Calculations on a (10-10)-oriented BeNNa surface [P6_3/mmc] with r²SCAN yield a surface energy of 0.76 J/m².
Calculations on a (110)-oriented AlCo2Fe surface [P4/mmm] with r²SCAN yield a surface energy of 2.43 J/m².
Calculations on a (10-12)-oriented AsInO6Si surface [P312] with r²SCAN (remark: may be polar) yield a surface energy of 1.42 J/m².
Calculations on the (01-12) surface of Sc2TeS [R3m] with r2SCAN+rVV10 yield a surface energy of 1.02 J/m².
Calculations on a (110)-oriented Ge3Nb4 surface [I-43d] with PBEsol yield a surface energy of 2.00 J/m².
With r²SCAN, we obtain for a (001)-oriented IrZn2 surface [I4/mmm] a surface energy of 0.94 J/m².
With r2SCAN+rVV10, we obtain for a (100)-oriented CdTe2Zn surface [I-42d] a surface energy of 0.50 J/m².
Calculations on a (10-17)-oriented Pt7ReRu8Sc15V surface [R3m] with PBEsol yield a surface energy of 2.12 J/m².
With r²SCAN, we obtain for a (100)-oriented CoMgTaZn surface [F-43m] (spin polarisation off) a surface energy of 1.34 J/m².
Calculations on a (100)-oriented AuCu4Th surface [F-43m] with r²SCAN yield a surface energy of 1.61 J/m².
Calculations on a (30-34)-oriented As6Ca6Cu3Li2Ni surface [P-62m] (spin polarisation off) with r2SCAN+rVV10 yield a surface energy of 1.07 J/m².
Calculations on a (101)-oriented palladium(IV) fluoride surface [Fdd2] with r2SCAN+rVV10 (remark: may be polar) yield a surface energy of 0.56 J/m².